DFT results

With PBEsol, we obtain for a neutral W-on-Hf antisite (site 2 of 3) in Hf3W3C4Si2 [P3m1] (48-atom cell) (remark: doubtful: the cells may differ in a second way, such as a distortion that only some of them made, so their differences needn't come from the stated change) a density of states within about 0.4 eV of the Fermi level of 0.396 states/eV per atom. With HSE06, we obtain for a neutral Rh antisite on the vanadium site in PtRh2V [Ama2, no. 40] (supercell of 32 atoms) a density of states within about 0.4 eV of the Fermi level of 0.702 states/eV per atom. With r2SCAN+SOC, we obtain for As substituting for Ge (9-fold site) in Ca5Ge3 [I4/mcm] (1 in 12) a density of states within about 0.4 eV of the Fermi level of 0.265 states/eV per atom. Calculations on OTi6 [P-31c, no. 163] with r2SCAN+D3(BJ) yield a density of states within about 0.4 eV of the Fermi level of 0.723 states/eV per atom. Calculations on NNb3O2 [P4/mmm, no. 123] with r2SCAN yield a density of states within about 0.4 eV of the Fermi level of 0.213 states/eV per atom and an energy of mixing from NbO and NbN in the Pm-3m structure of -113.8 meV/atom. Calculations on a vanadium atom occupying a Hf lattice site in Hf6O [R-3, no. 148] (1 of 24 replaced) with BLYP yield a density of states within about 0.4 eV of the Fermi level of 0.699 states/eV per atom. With optB88-vdW, we obtain for a neutral Ti vacancy in Ti2Pt9In [P4/mmm] (24-atom cell) a density of states within about 0.4 eV of the Fermi level of 0.656 states/eV per atom. Calculations on Ni5Ru3 [Amm2, no. 38] with r2SCAN yield a density of states within about 0.4 eV of the Fermi level of 1.479 states/eV per atom and an energy of mixing from Ru and Ni in the P63/mmc structure of 127.3 meV/atom. Calculations on a Mo atom occupying a Pt lattice site in L12 AgPt3 [Pm-3m, no. 221] (1 of 24 replaced) with HSE06 yield a density of states within about 0.4 eV of the Fermi level of 0.569 states/eV per atom. With rVV10, we obtain for As4Au2F23O [P1, no. 1] a density of states within about 0.4 eV of the Fermi level of 0.105 states/eV per atom. With r2SCAN+rVV10+SOC, we obtain for SrCa2Au [P4/mmm] a density of states within about 0.4 eV of the Fermi level of 0.835 states/eV per atom. Calculations on a neutral Sc vacancy (14-fold site) in Sc5Ge2Te2 [Cmce] (36-atom cell) with LDA yield a density of states within about 0.4 eV of the Fermi level of 0.784 states/eV per atom. With r2SCAN, we obtain for a Lu atom occupying a La lattice site in GaLa2Pt3Si4 [C222, no. 21] (1 of 6 replaced) a density of states within about 0.4 eV of the Fermi level of 0.304 states/eV per atom. Calculations on Pt substituting for Ag in Au2AgSn [P4/mmm] (1 in 8) with r2SCAN yield a density of states within about 0.4 eV of the Fermi level of 0.289 states/eV per atom. With r2SCAN+SOC, we obtain for a Si atom occupying a Cu lattice site in CsCl-type CuPd (12.5% Si doping) a density of states within about 0.4 eV of the Fermi level of 0.279 states/eV per atom. Calculations on Ni substituting for Rh in RhCo3Al4 [P4/mmm] (1 in 4) with PBEsol yield a density of states within about 0.4 eV of the Fermi level of 0.491 states/eV per atom, a spin polarisation near the Fermi level of 4.20 %, a net spin moment of the cell of 0.766 μB and a largest spin moment on one atom of 0.173 μB. Calculations on a Nb atom occupying a Ga lattice site in CGaV2 [P63/mmc, no. 194] (1 of 8 replaced) with PBEsol yield a density of states within about 0.4 eV of the Fermi level of 0.552 states/eV per atom. With r2SCAN, we obtain for Ba2SrCa [F-43m] a density of states within about 0.4 eV of the Fermi level of 1.387 states/eV per atom. Calculations on a neutral vacancy on the Sr sublattice (next to 2 Ag, 2 Ge and 8 Si) in AgGeSi2Sr2 [Fmmm, no. 69] (supercell of 24 atoms) with HISS yield a density of states within about 0.4 eV of the Fermi level of 0.258 states/eV per atom. With PBEsol, we obtain for a Ga atom occupying an Al lattice site (site 1 of 2) in Al3Ni2Y [P6/mmm, no. 191] (1 of 18 replaced) a density of states within about 0.4 eV of the Fermi level of 0.462 states/eV per atom. Calculations on a Nb atom occupying a Ta lattice site (site 1 of 2) in C3HfMoTa2 [R3m, no. 160] (1 of 8 replaced) with PBEsol yield a density of states within about 0.4 eV of the Fermi level of 0.337 states/eV per atom. With LDA, we obtain for an O atom occupying a N lattice site (site 1 of 2) in N6ScZr5 [C2/m, no. 12] (1 of 18 replaced) a density of states within about 0.4 eV of the Fermi level of 0.315 states/eV per atom. With HISS, we obtain for NPtV3 [Pm-3m, no. 221] a density of states within about 0.4 eV of the Fermi level of 0.625 states/eV per atom. With PBEsol, we obtain for Ag3Au4CdIn [Cm, no. 8] a density of states within about 0.4 eV of the Fermi level of 0.294 states/eV per atom and a highest zone-centre vibration of the computed cell of 149.3 cm⁻¹.